| crystal | space group | functional | result |
|---|---|---|---|
| InMgPd4Sc2 | P4/mmm | DFT (r2SCAN) | shear modulus 38.6 GPa; E-modulus 105 GPa; ν 0.36; D_calc 7.93 g/cm^3; hydrostatic bulk modulus 122 GPa; elastic anisotropy index Aᵁ 1.2 |
| Al5Y | P6322 | DFT (r2SCAN) | mean atomic volume 18.4 Å³ per atom |
| Ca3InIr | Fmmm | DFT (r2SCAN) | shear modulus 14.5 GPa; E-modulus 39.3 GPa; ν 0.35; D_calc 5.32 g/cm^3; hydrostatic bulk modulus 44.8 GPa; elastic anisotropy index Aᵁ 1.6 |
| AsCNbTi | P-6m2 | DFT (r2SCAN) | reflectivity at 450 nm 50 %; reflectivity at 550 nm 47 %; reflectivity at 633 nm 54 %; reflectivity at 650 nm 54 % |